Formula & Space group & Case & Theory & Cell volume per atom [Å³/atom] \\
\hline
BiSbV2O8 & P2 & +3% isotropic strain within the (100) plane & DFT (r2SCAN) & 17.2 \\